Computed values

According to r2SCAN+rVV10, Bi2Pd3Cs (I4mm) has a volume of 26.4 Å³ per atom.
According to r²SCAN, TaInS2 (P-6m2) has a volume of 20.9 Å³ per atom.
At the r²SCAN level, PtBaRaK (P3m1) shows a volume of 54.5 Å³ per atom.
At the r²SCAN level, TcAcSi (P4/nmm) shows a volume of 23.7 Å³ per atom.